First-principles data

| crystal | symmetry | system | method | remark | result |
|---|---|---|---|---|---|
| clean Cu(111) surface | - | tricarbonyl(2,3-dimethylbutadiene)ruthenium adsorbed on a full inhibitor layer of butylphosphonic acid (bound by BuPO3H2 → PC4H10O3* + ½ H2; 5.4 per nm²), surface cell area 1.48 nm² | optB88-vdW//r2SCAN+rVV10 | not checked against measurements | adsorption energy of the intact molecule, negative when bound -0.60 eV |
| AlN glass | - | reaction Al-N + NH3 → Al-NH2 + H-N of one molecule with one Al-N bond, at one representative 1.84 Å Al–N bond, attacked Al coordinated by 4 N, leaving N by 4 Al at 85°, 126° and 129° to that bond | r2SCAN+rVV10 | a learned potential made the glass; the attacked bond doesn't fully break | calculated electronic gap of the cell at k = 0 in the transition state (TS) 3.08 eV; calculated cell bandgap at the Γ point after the reaction 3.09 eV |
| CH3NC surface species on a RuAl(100) slab with aluminum termination | - | - | optB88-vdW//rev-vdW-DF2 | the same calculation in rev-vdW-DF2 missed its lab check | formation energy relative to CH4(g), NH3(g) and H2(g) 2.60 eV |
| non-crystalline Ga-Zn oxide of metal composition Ga:Zn = 5:1 | - | Ga atom (bonded to 4 O and 1 H; to 4 O without the defect; 1.98 Å from the defect) at an O vacancy holding one H (charge +1; as H on metal; the missing O was bonded to 3 Ga; nearest metals Ga at 1.8 Å, Ga at 2.2 Å, Ga at 2.4 Å, Ga at 3.3 Å and Ga at 3.5 Å) | r2SCAN meta-GGA | such values missed their lab check; a learned potential made the glass | ⁷¹Ga NMR quadrupolar coupling parameter C_Q -25.4 MHz; electric field gradient asymmetry parameter 0.79 |
| non-crystalline In-Ga oxide of metal composition In:Ga = 1:1 | - | O atom (bonded to 1 In and 2 Ga; 3.04 Å from the defect) at an O vacancy (charge 0; the missing O was bonded to 1 In and 2 Ga; nearest metals Ga at 1.6 Å, In at 1.6 Å, Ga at 2.7 Å, Ga at 3.0 Å and In at 3.2 Å) | r2SCAN meta-GGA | such values missed their lab check; a learned potential made the glass; the sign means little, as η is near 1 | C_Q (e²qQ/h) of ¹⁷O 3.49 MHz; electric field gradient asymmetry parameter 0.94 |
| Pt2Si3 | P6_3/mmc | r²SCAN geometry | r2SCAN with spin–orbit coupling | - | ballistic-limit conductance per cross-sectional area, current crossing the (0001) plane 0.413 ×10¹⁵ S/m²; ballistic-limit conductance per cross-sectional area, current crossing the (10-10) plane 0.605 ×10¹⁵ S/m²; ballistic-limit conductance per cross-sectional area, current crossing the (11-20) plane 0.603 ×10¹⁵ S/m²; ballistic-limit conductance per cross-sectional area, current crossing the (10-11) plane 0.592 ×10¹⁵ S/m² |
| gallium mononitride (GaN) | P6_3mc | Zn substituting for Ga at an extrinsic stacking fault (ESF) on (0001), q = -1 | r2SCAN meta-GGA | - | zinc Bader net charge at the nearest site to the fault plane 1.11 e; shortest interatomic distance from Zn at the site adjacent to the fault plane (closest site) 2.016 Å; Q_Bader(Zn), far from the fault 1.12 e; shortest interatomic distance to Zn at a site far from the fault 2.02 Å |
| polar orthorhombic (Pca21) HfO2 | - | (011) film at -2% biaxial strain, single domain, axis 1 the long one and 3 along the polarization as counted from fluorite | r2SCAN+rVV10 | not checked against measurements | elastic stiffness coefficient c11 (Voigt notation) 473 GPa; elastic stiffness coefficient c22 (Voigt notation) 452 GPa; elastic stiffness coefficient c33 (Voigt notation) 423 GPa; elastic stiffness coefficient c23 (Voigt notation) 151 GPa; elastic stiffness coefficient c13 (Voigt notation) 148 GPa; elastic stiffness coefficient c12 (Voigt notation) 193 GPa |
| antipolar orthorhombic (Pbca) ZrO2 doped with 6.25 cat.% Dy, charge-compensated by oxygen vacancies on 1.56% of the O sites | - | fully relaxed Zr30Dy2O63 supercell, one special quasi-random structure | r2SCAN+rVV10 | - | Bader charge of Dy (average) 2.19 e; Bader charge of Zr (average) 2.69 e; Bader charge of O (average) -1.35 e |
| the reaction SiH2Br2* → SiH2Br* + Br* on Si-terminated hexagonal MoSi2(10-11) | - | - | optB88-vdW//rev-vdW-DF2 | the same calculation in rev-vdW-DF2 missed its lab check; the saddle is mainly another motion than the bond's breaking; further bonds break past the saddle | forward activation barrier from the adsorbed reactant 0.28 eV; transition-state energy referenced to the vapor-phase reactant -0.31 eV |
| Hf0.5Zr0.5O2 with the monoclinic P21/c structure, Ba acceptors on 3.12% of the cation sublattice, O-site vacancies (1.56%) providing charge compensation | - | fully relaxed Zr16Hf15BaO63 supercell, one special quasi-random structure | r2SCAN+rVV10 | - | mass density 7.858 g/cc; ω_eff of the polar phonons 340 1/cm |
| amorphous In-Ga-Zn oxide (In:Ga:Zn = 1:1:2) | - | O atom (bonded to 1 Ga and 3 Zn; 3.87 Å from the defect) at interstitial H (charge -1; as a hydroxyl; nearest metals Ga at 2.3 Å, Zn at 2.4 Å, Zn at 2.5 Å, Ga at 2.6 Å and In at 2.8 Å) | r2SCAN meta-GGA | such values missed their lab check; a learned potential made the glass; metals trap two of the electrons, and in HSE06 such forms are almost never as stable as charge +1; includes a lasting rearrangement of the glass | C_Q (e²qQ/h) of ¹⁷O -2.56 MHz; electric field gradient asymmetry parameter 0.42 |
| layered hexagonal (held flat) Al0.75Sc0.25N with Si on 6.25% of the cation sites and compensating vacancies on 2.08% of the cation sites | - | stress-free, one quasi-random Al32Sc12Si3N48 cell | DFT-LDA | not checked against measurements | ΔE relative to wurtzite 89.6 meV per formula unit |
| Pca2₁ Hf0.5Zr0.5O2 with 6.25% Gd on cation sites and 3.12% F on anion sites | - | fully relaxed Hf15Zr15Gd2O62F2 supercell, one special quasi-random structure | r2SCAN meta-GGA | - | mean strain-clamped static permittivity, electronic plus ionic 23.4; κ along the long axis a (static, fixed strain) 20.2; static dielectric constant along b at fixed strain 25.1; clamped static relative permittivity along the polar axis c 24.9 |
| CO2 adsorbed on hydroxylated rutile SnO2(110), with 4.7 terminal OH and 4.7 bridging OH per nm² | - | coverage 0.78 per nm², intact | rev-vdW-DF2//r2SCAN+rVV10 | not checked against measurements; depends on the slab's thickness | adsorption energy E_ads (negative = exothermic) -0.24 eV |
| the gas-phase dissociative ionization e⁻ + Sb(OEt)2 → Sb(OEt) + OEt⁺ (rearranged) + 2 e⁻ | - | - | PBE0-D3(BJ)//ωB97X-D3(BJ) | not checked against measurements | thermodynamic threshold energy at 0 K 9.08 eV |